Q: What does r2SCAN+rVV10 give for the etch step I(g) → I (on its neighbour Si and a further Si), with the surface's Si-Si parted (the first reaction of I• near the Si-Si back bond of (*Si)2(*SiH)SiI) on Si(100)-(2×1), with one H on each dimer atom (1.18 nm² cell) (remark: the gas has taken charge in one state, which semilocal DFT tends to put too low; without the halogen atom's spin-orbit coupling)?
A: The ZPVE correction to the adsorption energy before reaction is 0 eV.